DFT results

* La on the Ti sublattice in amorphous HfO2/amorphous SiO2 between TiN(001) electrodes with 1.7 excess O per square nanometre, 0.6 Å from the electrode's outer plane at interface 1 (with the amorphous HfO2), at a site bonded to 5 N + 1 O, 8.6×10¹³ per cm²: LAK (remark: one site in one model; not checked against measurements) formation energy at the electrode's Fermi level (against double hcp La and hcp Ti) 3.32 eV
* La in place of Hf in the a-HfO2 stack between TiN(001) electrodes, 5.4 Å from the electrode's outer plane at interface 1, in the amorphous HfO2, at a site bonded to 6 O, 8.6×10¹³ per cm²: LAK (remark: one site in one model; not checked against measurements) formation energy at the electrode's Fermi level (against double hcp La and hcp Hf) 0.91 eV